Calculated properties

[r2SCAN with HSE06 band edges] Bi12SiO20 [I23], Al on Si's site: unpaired electrons (charge +1) = 0.00, unpaired electrons (charge 0) = 1, unpaired electrons (charge -1) = 0.00
[r2SCAN with HSE06 band edges] monoclinic Ga4TiO8 [C2/m], Ga-on-Ti antisite (Ga_Ti): unpaired electrons (charge +1) = 0.00, unpaired electrons (charge 0) = 1, unpaired electrons (charge -1) = 0.00
[r2SCAN with HSE06 band edges] orthorhombic Ba2CaF6 [Immm], K substituting for Ba (K_Ba) (remark: further charges may be stable): unpaired electrons (charge 0) = 1, unpaired electrons (charge -1) = 0.00
[r2SCAN with HSE06 band edges] orthorhombic Na2PdO2 [Immm], Pd-on-Na antisite (Pd_Na): unpaired electrons (charge +1) = 0.00, unpaired electrons (charge 0) = 1, unpaired electrons (charge -1) = 0.00
[r2SCAN with HSE06 band edges] rhombohedral lanthanum gallate, La-on-Ga antisite (La_Ga): unpaired electrons (charge +2) = 0.00, unpaired electrons (charge +1) = 1, unpaired electrons (charge 0) = 0.00, unpaired electrons (charge -1) = 1
[r2SCAN with HSE06 band edges] triclinic AgZn3InS5 [P1], Mg substituting for In (Mg_In), on the 1a site, fractional coordinates 0.5, 0.74, 0.2 (remark: further charges may be stable): unpaired electrons (charge 0) = 1, unpaired electrons (charge -1) = 0.00
[r2SCAN with HSE06 band edges] beta-sodium gallate, N substituting for O (N_O), on the 4a site, fractional coordinates 0.11, 0.16, 0.44: unpaired electrons (charge +1) = 2, unpaired electrons (charge 0) = 1, unpaired electrons (charge -1) = 0.00
[r2SCAN with HSE06 band edges] mullite-type Bi2Al4O9, Bi-site vacancy (V_Bi): unpaired electrons (charge +1) = 0.00, unpaired electrons (charge -2) = 1, unpaired electrons (charge -3) = 0.00